Calculated properties

Formula & Case & Method & Remark & Result \\
\hline
a (111) superlattice of perovskite CaTiO3 and CaHfO3 & 1 and 1 cation planes in turn, stress-free, space group P21/c & DFT (PBEsol) & not checked against measurements & lowest non-acoustic phonon frequency at the gamma point (40-atom cell, LO-TO splitting omitted) 82 cm⁻¹; frequency of the highest zone-center optical mode (40 atoms per cell, no LO/TO splitting) 793 cm⁻¹ \\
a (101) superlattice of rutile TiO2 and GeO2 & 1 and 3 cation planes in turn, stress-free, space group P21/c & DFT (PBEsol) & not checked against measurements & lowest non-acoustic phonon frequency at the gamma point (48-atom cell, LO-TO splitting omitted) 39 cm⁻¹; frequency of the highest zone-center optical mode (48 atoms per cell, no LO/TO splitting) 804 cm⁻¹ \\
Zr-site-substituted SrZrO3 in the perovskite structure (1 Ge per 8 f.u.) & unstressed P-1 structure & DFT (PBEsol) & not checked against measurements & lowest non-acoustic phonon frequency at the gamma point (40-atom cell, LO-TO splitting omitted) 58 cm⁻¹; frequency of the highest zone-center optical mode (40 atoms per cell, no LO/TO splitting) 796 cm⁻¹ \\